Simulation summary

Within r2SCAN ΔSCF, an O atom (neighbours Ga at 1.86 Å (which has 4 O), Ga at 1.92 Å (5 O), Zn at 1.97 Å (5 O), Zn at 2.16 Å (3 O); 3.04 Å from the defect) at an O vacancy with one H 2.0 Å away (charge -1; as H on metal; the missing O was bonded to 2 Ga and 2 Zn; the metals nearest to the vacant site are Ga at 1.5 Å, Zn at 1.6 Å, Ga at 2.0 Å, Zn at 2.7 Å and Zn at 2.8 Å) in amorphous gallium-zinc oxide (2:1 Ga:Zn) (remark: not checked against measurements; a learned potential made the glass; metals trap two of the electrons; without the cell's charged background, about 0.2 eV higher per unit of positive charge) is found to have an O 1s chemical shift in binding energy, referenced to the average of all O sites in the defect-free film of -0.19 eV.
The Si_{Ge}–Si_{Ge} complex in germanium (Ge) (at the measured lattice, charge 0, D3d symmetry, local vibrational mode: the 3rd highest of 3, shared by the defect's Si and Si, 2-fold degenerate) was studied in DFT-r2SCAN, where its mode kinetic energy fraction on the second of the defect's two Si atoms equals 0.38, its proportion of the vibrational mode's kinetic energy carried by one atom of the defect's silicon pair equals 0.38, its maximum kinetic energy distribution (KED) fraction among the 4 germanium atoms 2.42 Å from the defect's silicon equals 0.04, its squared amplitude of the normalised mass-weighted eigenvector on a Ge atom 2.41 Å from the defect Si, larger of 2 such values equals 0.04, its fraction of the mode's kinetic energy on a Ge atom 2.41 Å from the defect's Si atom (smaller fraction of 2 such atoms) equals 0.04 and its squared amplitude of the normalized mass-weighted eigenvector on a Ge atom 2.42 Å from the defect Si, 2nd largest of 4 such values equals 0.04.
Within CCSD(T) with measured sublimation enthalpies and rev-vdW-DF2's formation energy of the solid, the reaction 6 Al(N(CH3)2)3(g) + 1/2 [ScI3]2(g) → Al3Sc(s) + 3 AlI(g) + 18 CH3NCH2(g) + 9 H2(g) is found to have a change in enthalpy on reaction, ΔH, at 298 K of 29.38 eV.
A surface Cu atom (bonded to 9 Cu, and to O of the adsorbate; 0.1 Å above the adsorbate-free surface's top heavy atom; one of 3 alike) beside intact adsorbed Ge(OMe)4 on clean Cu(111) surface (1.14 nm⁻² coverage) was studied in r2SCAN on r2SCAN+rVV10 geometries (remark: at best metastable, as a reacted form is lower), where its Bader effective charge of copper in the ground state equals 0.22 e, its atoms-in-molecules (AIM) charge on Cu with the core vacancy present and its charge counted equals 0.71 e and its CLS_max − CLS_min for Cu 2p3/2 over like atoms (initial state) equals 0.07 eV.
Within DFT-HSE06, the N_{O}–Ga_{Hf} complex in ordered Hf0.5Zr0.5O2 (space group Pc, No. 7) (polar orthorhombic phase, Hf and Zr in alternate (001) planes, charge -1, spin 1/2, on the O site with 2 Hf and 1 Zr at a mean 2.11 Å, about C1 symmetry, nucleus: N with 1 Ga at 1.95 Å, 1 Hf at 2.22 Å and 1 Zr at 2.25 Å, part of the defect and with the most spin) (remark: this charge is never the stable one) is found to have a ¹⁴N isotropic hyperfine coupling constant of 24.4 MHz, a dipolar hyperfine coupling T of ¹⁴N (A∥ = A_iso + 2T) of 38.4 MHz, a ¹⁴N quadrupole coupling constant e²qQ/h of 5.35 MHz, an asymmetry of the EFG tensor of 0.47, an integrated spin magnetization in the atom's Voronoi volume of 0.876 electrons and a l = 0 projected spin population in the atom's PAW sphere of 0.020 electrons.
the aqueous cleavage of the Si-O bond of SiF-O at a corner of the prism Si6O9, on the edge between its two triangles, whose other corners bear H (a cluster model of SiO2) by acid hydrolysis with H3O⁺ (3 additional explicit H₂O, etchant at 1 mol L⁻¹, associative reaction path) was studied in LC-ωPBE-D3(BJ)/SMD//B3LYP-D4 (remark: this method missed its lab check; a structure keeps a stray imaginary mode; probably too high, as the hydronium must stay beside the bond), where its fourth transition-state free energy with respect to infinitely separated reactants (silicon–oxygen bond cleavage, 25 °C) equals 105.1 kJ/mol.
An ordered monolayer of the alcohol C10H5F17O (R-OH → RO* + ½ H2, R = 1H,1H,2H,2H-perfluorodecyl) on bare Ni(111) (2.75 molecules per nm², 1 per cell) was studied in BEEF-vdW on rev-vdW-DF2 geometries (remark: this kind of calculation missed its lab check; such changes were mostly too negative), where its work function difference (coated minus uncoated) equals -0.05 eV.
The V_{O}–F_{O} complex in α-quartz silica (space group P3221, No. 154) (M_tot = 0 μ_B at q = +3, M_tot = 1 μ_B at q = +2, metastable state at q = +2) was studied in DFT-r2SCAN (remark: one charge is never the lowest (negative U); the pair isn't bound at some charges; an unsure charge correction; such energies were too low in their lab check), where its vertical photoionization energy for electron emission from charge state +2 equals 6.50 eV and its vertical transition energy for radiative hole capture, initial charge state +2 equals 0.10 eV.